Computed values

acetic acid adsorbed on fluorinated α-Al2O3(0001), with 5.1 terminal F and 5.1 bridging F per nm², 0.73 intact molecules per nm²
functional: r2SCAN+rVV10
remark: not checked against measurements; a bond of the surface opens
E_ads (negative for stable adsorption): -1.93 eV

CH3CH2I adsorbed on the Ir(111) surface precovered with 2.9 × 10^14 CH2CHCH2/cm², A = 1.03 nm²
functional: optB88-vdW//rev-vdW-DF2
remark: the same calculation in rev-vdW-DF2 missed its lab check on clean surfaces
adsorption energy (negative values indicate binding): -0.81 eV
adsorption energy penalty vs. the clean surface (positive = weaker binding): 0.33 eV

AlCpCl2 adsorbed on Al/Cu-terminated η2-CuAl(001) (axes b < c < a)
functional: r2SCAN+rVV10//rev-vdW-DF2
remark: the same calculation in rev-vdW-DF2 missed its lab check
adsorption energy (negative values indicate binding): -2.28 eV
formation energy referenced to solid Al and gas-phase CH4, HCl and H2: 1.94 eV

MoF6 adsorbed on a free monolayer of WS2, coverage 0.72 per nm², intact
functional: RPBE-D3//r2SCAN+rVV10
remark: not checked against measurements; the gap nearly closes, so it's sensitive to the cell and method
E_ads (negative for stable adsorption): -0.39 eV

SiF4 on F-precovered (12.3 F/nm²) Ru/Si-terminated CsCl-type RuSi(110), A = 0.97 nm²
functional: optB88-vdW//rev-vdW-DF2
remark: the same calculation in rev-vdW-DF2 missed its lab check on clean surfaces; the surface itself rearranges; the layer rearranges into a lower form than its reference; an adsorbed state may be short-lived; the layer has a lower arrangement that the search missed; may include a further rebuilding of the surface
adsorption energy (negative values indicate binding): -0.51 eV
adsorption energy penalty vs. the clean surface (positive = weaker binding): -0.23 eV

cyclo-[C(CHCH3)CHCHCHCH] on Al-terminated Ni2Al3(10-11)
functional: r2SCAN+rVV10//rev-vdW-DF2
remark: the same calculation in rev-vdW-DF2 missed its lab check
adsorption energy (negative values indicate binding): -3.08 eV
ΔEf [CH4(g)/H2(g) reference]: 6.27 eV

Co(CH2CHCH2)(CO)3 adsorbed on Si-terminated CoSi2(111) precovered with 6.1 I per nm², 1.49 nm² cell
functional: r2SCAN+rVV10//rev-vdW-DF2
remark: the same calculation in rev-vdW-DF2 missed its lab check on clean surfaces; the search may have missed a lower arrangement of the layer
adsorption energy (negative values indicate binding): -0.51 eV
adsorption energy penalty vs. the clean surface (positive = weaker binding): 0.11 eV

ZrCp(NMe2)3 adsorbed on bare wurtzite ZnO(10-10), 0.54 intact molecules per nm²
functional: RPBE-D3//r2SCAN+rVV10
remark: not checked against measurements; partly dissociated, with a bond stretched by over 18%
E_ads (negative for stable adsorption): -3.03 eV

ZnEt2 adsorbed on Ge(111), with one Cl on each top Ge atom, 0.80 intact molecules per nm²
functional: RPBE-D3//r2SCAN+rVV10
remark: not checked against measurements; at best metastable, as a reacted form is lower in r2SCAN+rVV10
E_ads (negative for stable adsorption): -0.35 eV

N2H4 adsorbed on Mo(110) precovered with 2.7 N(CH3)2 per nm², 1.12 nm² cell
functional: RPBE//rev-vdW-DF2
remark: the same calculation in rev-vdW-DF2 missed its lab check on clean surfaces
adsorption energy (negative values indicate binding): -0.46 eV
adsorption energy penalty vs. the clean surface (positive = weaker binding): 0.45 eV

CH2CNH adsorbed on the Pt (111) facet
functional: rev-vdW-DF2
remark: this method missed its lab check
adsorption energy (negative values indicate binding): -2.02 eV
formation energy referenced to gas-phase CH4, NH3 and H2: 2.28 eV

HCHO adsorbed on Ru(0001) precovered with 5.9 CH3 per nm², 1.02 nm² cell
functional: r2SCAN+rVV10//rev-vdW-DF2
remark: the same calculation in rev-vdW-DF2 missed its lab check on clean surfaces
adsorption energy (negative values indicate binding): -1.29 eV
adsorption energy penalty vs. the clean surface (positive = weaker binding): 0.32 eV

cyclo[CH(CH2CH3)CH2CH2CH2CH2] adsorbed on Al/Ru-terminated RuAl(110)
functional: RPBE//rev-vdW-DF2
remark: the same calculation in rev-vdW-DF2 missed its lab check
adsorption energy (negative values indicate binding): 0.25 eV
ΔEf [CH4(g)/H2(g) reference]: 5.92 eV

N2H4/GaN(0001) with OH and H2O on the top-layer Ga atoms in a 3:1 ratio, 0.95 intact molecules per nm²
functional: r2SCAN+rVV10
remark: not checked against measurements; the slab has an unscreened polarization field; the surface is metastable, as it has a lower form; at best metastable, as a reacted form is lower in r2SCAN+rVV10
E_ads (negative for stable adsorption): -0.85 eV

SiMe3Cl adsorbed on bare 4H-SiC(11-20), 0.93 intact molecules per nm²
functional: r2SCAN+rVV10
remark: this method missed its lab check; at best metastable, as a reacted form is lower in r2SCAN+rVV10
E_ads (negative for stable adsorption): -0.89 eV

SiCl4 adsorbed on the Ni/Si-terminated (111) surface of NiSi precovered with 1.9 Me-amd per nm², 1.54 nm² cell, Me-amd: N,N'-dimethylacetamidinate
functional: RPBE//rev-vdW-DF2
remark: the same calculation in rev-vdW-DF2 missed its lab check on clean surfaces; the search may have missed a lower arrangement of the layer
adsorption energy (negative values indicate binding): 0.49 eV

GaMe3 adsorbed on fluorinated rutile GeO2(110), with 5.6 terminal F and 5.6 bridging F per nm², 0.93 intact molecules per nm²
functional: RPBE-D3//r2SCAN+rVV10
remark: not checked against measurements; the gap nearly closes, so it's sensitive to the cell and method; depends on the slab's thickness
E_ads (negative for stable adsorption): -0.57 eV

Si2H6 adsorbed on the Si-terminated TaSi2(10-12) surface precovered with 11.8 Si atoms/nm², A = 1.53 nm²
functional: RPBE//rev-vdW-DF2
remark: the same calculation in rev-vdW-DF2 missed its lab check on clean surfaces
adsorption energy (negative values indicate binding): 0.28 eV

SiH3CH3 adsorbed on Co/Si-terminated CoSi(100) precovered with 3.4 CH2CHCH2 per nm², 1.17 nm² cell
functional: r2SCAN+rVV10//rev-vdW-DF2
remark: the same calculation in rev-vdW-DF2 missed its lab check on clean surfaces; the layer rearranges into a higher form than its reference, and a lower one may exist; the slab's lower magnetic state isn't used
adsorption energy (negative values indicate binding): -0.91 eV

CO adsorbed on Al/Cu-terminated θ-CuAl2(101)
functional: RPBE//rev-vdW-DF2
remark: the same calculation in rev-vdW-DF2 missed its lab check
adsorption energy (negative values indicate binding): -0.06 eV
formation energy referenced to gas-phase CH4, H2O and H2: 2.66 eV

Rh(C2H4)2(acac)* on Rh(111) with 5.7 pre-adsorbed NH* per nm², 1.57 nm² cell, acac: acetylacetonate
functional: r2SCAN+rVV10//rev-vdW-DF2
remark: the same calculation in rev-vdW-DF2 missed its lab check on clean surfaces; the slab's lower magnetic state isn't used
adsorption energy (negative values indicate binding): -1.39 eV

ScBr3/Al3Sc(111) adsorption system (Al/Sc-terminated, precovered with 10.3 Sc atoms nm⁻²), A = 1.16 nm²
functional: r2SCAN+rVV10//rev-vdW-DF2
remark: the same calculation in rev-vdW-DF2 missed its lab check on clean surfaces; may include the slab's own magnetism; an adsorbed state may be short-lived; it may split as it lands
adsorption energy (negative values indicate binding): -4.50 eV
adsorption energy penalty vs. the clean surface (positive = weaker binding): -1.14 eV

dimethylamine (DMA) on clean Ag(111), 0.87 intact molecules per nm²
functional: vdW-DF2
remark: the same calculation in r2SCAN+rVV10 missed its lab check
E_ads (negative for stable adsorption): -0.58 eV

Ni(CO)4 adsorbed on the Al/Ni-terminated NiAl(110) surface
functional: optB88-vdW//rev-vdW-DF2
remark: the same calculation in rev-vdW-DF2 missed its lab check
adsorption energy (negative values indicate binding): -1.66 eV
formation energy referenced to solid Ni and gas-phase CH4, H2O and H2: 6.11 eV